Calculated properties

formula  symmetry  system  method  result
ZnMgO2  P-4m2, #115  -  DFT-LDA  volume per atom 11.6 A^3/atom
Mg4Cd3S4Se3  R3m, #160  biaxially strained by -2.4% in the (11-20) plane  DFT-LDA  average electron effective mass 0.16 m0
TiGeN2O  Cc, #9  +1.5% [001]/[100] shear strain  r2SCAN meta-GGA  average distance from each atom to its closest neighbor 1.801 Å; min. O–1NN distance 1.766 Å; distance from O to its farthest first-shell neighbor 1.808 Å
InBa2AsO6  P4/mmm, #123  -  DFT (PBEsol)  ΔH_f -2.04 eV/atom
Co3YB2  P6/mmm, #191  -  DFT (PBEsol)  density of states N(E) averaged over approximately E_F ± 0.2 eV 0.555 states/eV per atom
In2GaAl2Sb5  Cm  -1.5% biaxial strain in the (001) plane  HSE06@PBE  calculated energy band gap 0.98 eV
ZnLa3  Pm-3m, #221  -  SevenNet-l3i5 (machine-learned potential)  volume per atom 30.7 A^3/atom
GaAlIn2AsSb3  Amm2, #38  +5.4% [001]/[010] shear strain  MACE-MPA-0 (machine-learned potential)  elastic strain energy 8.216 meV atom⁻¹; τ_shear 1.542 GPa